Calculated properties

BaPdCr2O8 (P-3, No. 147) was studied in r2SCAN and HSE06, where its highest polar longitudinal frequency equals 972 cm-1.
inverse trirutile Cr2WO6 was studied in PBEsol+U, where its highest polar longitudinal frequency equals 781 cm-1.
Within r2SCAN and r2SCAN+rVV10, Mo3Se2S4 (P3m1, No. 156) is found to have a highest polar longitudinal frequency of 466 cm-1.
Within r2SCAN and HSE06, joegoldsteinite (manganese thiochromite) is found to have a highest polar longitudinal frequency of 390 cm-1.
Rb2MoSe4 (Pnma, No. 62) was studied in r2SCAN and r2SCAN+rVV10, where its highest polar longitudinal frequency equals 368 cm-1.
Within r²SCAN, Pt2Sc2O7 (Fd-3m) is found to have a highest polar longitudinal frequency of 727 cm-1.
BaCa2Ge3O9 (P-1, No. 2) was studied in r²SCAN, where its highest polar longitudinal frequency equals 880 cm-1.
Within r2SCAN and r2SCAN+rVV10, cesium monoantimonide (P212121, No. 19) is found to have a highest polar longitudinal frequency of 154 cm-1.
Al5As2PSe3 (Pmm2, No. 25) was studied in r²SCAN, where its highest polar longitudinal frequency equals 457 cm-1.
Within r2SCAN and r2SCAN+rVV10, Sr5CaS6 (C2/m, No. 12) is found to have a highest polar longitudinal frequency of 304 cm-1.
ordered Cd0.8Zn0.2Se (R3m, No. 160) was studied in r2SCAN and r2SCAN+rVV10, where its highest polar longitudinal frequency equals 232 cm-1.
Na5PuO6 (C2/m) was studied in r2SCAN and HSE06, where its highest polar longitudinal frequency equals 676 cm-1.